Formula & Symmetry & Case & Method & Remark & Result \\
\hline
InGaZnO4 & P2/m & complex formed by lithium at the zinc position and nitrogen at the oxygen position (Li_Zn–N_O), Ga and Zn ordered in rows, charge -1, spin 1/2, on the O site with 2 Ga and 2 Zn at a mean 2.03 Å, about Cs symmetry, nucleus: Li with 4 O at 1.89 to 2.03 Å, part of the defect, 2.57 Å from the atom with the most spin & DFT-HSE06 & - & a_iso(⁷Li) -0.78 MHz; dipolar HFCC A_dip of ⁷Li (A∥ = A_iso + 2A_dip) 2.05 MHz; ⁷Li quadrupole coupling constant (QCC) 0.07 MHz; local spin population from Voronoi analysis 0.010 electrons \\
Nb_W in free-standing monolayer 2H-WS2 under 2% biaxial tensile strain & - & - & dielectric-dependent range-separated hybrid r²SCAN & such values missed their lab check & (0/-1) acceptor level above the valence band 0.91 eV; (0/-1) acceptor level below the conduction band 1.51 eV; vacuum-aligned ε(0/-1) -5.41 eV \\
dissociation of gaseous Se(CF3)2 into Se(CF3) and CF3 & - & - & PBE0-D3(BJ)//ωB97X-D3(BJ) & not checked against measurements & energy required to break the bond at T = 0 K 2.59 eV \\
an antiparallel bilayer of HfS2 in AbC AcB stacking & - & under a vertical pressure of 1 GPa, sites lettered from the bottom, anions in capitals & optB86b-vdW & not checked against measurements; sensitive to the choice of valence shells & interlayer gap Δz between the interfacial atomic planes 2.894 Å \\